r²SCAN+rVV10 gives a (1 0 1) slab of Ag2LaSb2 in P4/nmm, #129 a workfunction of 3.63 eV.
r²SCAN, with independent particles predicts that Co3W in P-6m2, #187 has an imaginary refractive index k of the film at 193 nm of 2.23, a real part of the film's complex refractive index at 193 nm of 1.27 and a thickness giving an optical density (OD) of 3 at a wavelength of 193 nm of 49 nm.